Simulation summary

Compound & Space group & Theory & Result \\
\hline
(110)-oriented AcRhSi$_{3}$ surface & Cmcm & r2SCAN meta-GGA & WF 3.71 eV \\
Ta2SiC & P63/mmc & r2SCAN meta-GGA & elastic shear modulus 120 GPa; Young modulus 309 GPa \\